DFT results

Within PBEsol, Ti4Nb4Si5Ge3 (space group Pm) is found to have a DOS near EF (about ±0.4 eV) of 0.551 states/eV per atom.
Within LAK, La3TiSc2O9 (space group Cmmm) is found to have a DOS near EF (about ±0.4 eV) of 0.348 states/eV per atom, a spin polarization near EF of 38.78 % and a largest local spin magnetic moment μ_spin of 0.528 Bohr magnetons.
rock-salt mercuric telluride (P3121 starting geometry) was studied in rSCAN (remark: doubtful: the cell's symmetry or starting geometry may have kept it from a lower structure), where its DOS near EF (about ±0.4 eV) equals 0.527 states/eV per atom.
Within MS2, MgCuO2 (space group P4mm) (16 GPa) is found to have a DOS near EF (about ±0.4 eV) of 0.244 states/eV per atom.
Within r²SCAN, Y3Ni13B2 (space group P6/mmm) (4.5 GPa) is found to have a DOS near EF (about ±0.4 eV) of 0.651 states/eV per atom, a spin polarization near EF of -25.87 % and a largest local spin magnetic moment μ_spin of 0.373 Bohr magnetons.
Re2WMoTe8 (space group Pm) was studied in r2SCAN+rVV10, where its DOS near EF (about ±0.4 eV) equals 0.360 states/eV per atom.
Within PBEsol, ordered Ge1.5Si1.5Sb4 (space group Pm) (remark: doubtful) is found to have a DOS near EF (about ±0.4 eV) of 0.312 states/eV per atom.
Fe6Co5Mn (space group Pmmm) was studied in PBEsol, where its DOS near EF (about ±0.4 eV) equals 0.912 states/eV per atom, its spin polarization near EF equals -29.14 % and its largest local spin magnetic moment μ_spin equals 2.717 Bohr magnetons.
Within r2SCAN+rVV10, T2-V5B2Si (uniaxial strain ∥ [100]: +2.4%) is found to have a DOS near EF (about ±0.4 eV) of 0.443 states/eV per atom.
Within r2SCAN+rVV10, Pt5SSe5Te4 (space group P3m1) (remark: doubtful: the average over energy may be far from the value at the Fermi level itself, and can even change the other way) is found to have a DOS near EF (about ±0.4 eV) of 0.295 states/eV per atom.
Ni3C (space group Pnma) (+3.6% uniaxial strain along [001]) was studied in r²SCAN, where its DOS near EF (about ±0.4 eV) equals 0.665 states/eV per atom, its elastic strain energy equals 7.800 meV atom⁻¹ and its uniaxial stress (tension positive) equals 7.748 GPa.
Ta3V7Ge6 (space group P-62m) (+4.5% (10-10) biaxial strain) was studied in optB86b-vdW, where its DOS near EF (about ±0.4 eV) equals 0.787 states/eV per atom.
PtSTe (space group Cm) (50% unlike-species pairs, Pm ordering) was studied in PBE+D3(BJ), where its DOS near EF (about ±0.4 eV) equals 0.267 states/eV per atom and its energy difference ΔE with respect to the P21/m ordered configuration equals -20.16 meV atom⁻¹.
Within r²SCAN, Ir5Rh (space group Pmm2) is found to have a DOS near EF (about ±0.4 eV) of 1.216 states/eV per atom.
AgCu3Ru2S6 (space group C2/m) was studied in PBE, where its DOS near EF (about ±0.4 eV) equals 0.672 states/eV per atom.
Within GFN1-xTB (tight binding), Ge8Si7C (space group Cm) (6 GPa) is found to have a DOS near EF (about ±0.4 eV) of 0.096 states/eV per atom.